DFT results

* Ca2CdAs2 (Cmc21): r2SCAN+rVV10 electron mass (along b) 0.18 m_e, electron mass (along c) 0.18 m_e, electron mass (along a) 0.22 m_e
* Hf2Ti2Nb3 (R-3m, rhombohedral): DFT-r2SCAN plasma frequency 2.77 eV, rms Fermi velocity 2.10 ×10⁵ m/s, resistivity times mean free path 15.1 ×10⁻¹⁶ Ω m², lowest plasma frequency 2.62 eV, highest plasma frequency 3.05 eV, resistivity times mean free path along best axis 13.0 ×10⁻¹⁶ Ω m²